First-principles data

a Rb₂TcBr₂I₄(001) slab (No. 12) (d_slab = 12.6 Å) was studied in HSE06 (remark: doubtful: a label or description may not fit the structure that was computed), where its work function φ equals 5.67 eV.

Within HSE06, an YCuBi₂(100) slab (No. 129) (d_slab = 6.7 Å) is found to have a work function φ of 4.26 eV.

Within LDA, a (0001) slab of K₂NbCl₆ (potassium hexachloroniobate(IV)) (No. 164) (d_slab = 11.3 Å) is found to have a work function φ of 4.33 eV.

Within PBEsol, a (001)-oriented slab of Ba₃Ag₂Sn₂ (film thickness ~8 Å, plane indexed on the ordered lattice, Si replacing the outermost Sn atoms) is found to have a work function φ of 2.37 eV.